Calculated properties

Compound & Theory & Interatomic distance between the central selenium atom and the hydrogen atom of the ligand [Å] & Interatomic distance between the central selenium atom and the fluorine atom of the ligand [Å] & IAO net atomic charge on the central selenium atom [e] & q(Se) of the central atom from Bader analysis [e] \\
\hline
gaseous SeHF & PBE0-D3(BJ) & 1.472 & 1.753 & 0.40 & 0.70 \\